Calculated properties

Task: estimate the r2SCAN result for tetragonal SrPbRu2O6 (I-42m).
Answer: magnetic moment per atom 0.40 Bohr magnetons per atom

Q: What does PET-OMAD-S (machine-learned potential) give for monoclinic MgCdZn2Te4 (Pm)?
A: The modulus of rigidity (Hill average) is 16.34 GPa and the modulus of elasticity (Hill average) is 43.34 GPa.